Q: What does RPBE ΔSCF on r2SCAN+rVV10 geometries give for a surface Ir atom (bonded to H and 9 Ir, and to C of the adsorbate; level with the adsorbate-free surface's top heavy atom; one of 2 alike) beside reacted SiMe3(NHSiMe3) (split into C4H13NSi2 (on Ir) and 2 × CH3 (on Ir)) on Ir(111) (clean surface) (adsorbed at an areal density of 0.98/nm²) (remark: its lab check passed, but had no case like this; other products may be lower)?
A: The binding energy of the Ir 4f7/2 photoemission line (zero at the Fermi level, calibrated using one measured line) is 60.84 eV and the Ir 4f7/2 chemical shift referenced to the substrate's own Ir 4f7/2 line is 0.03 eV.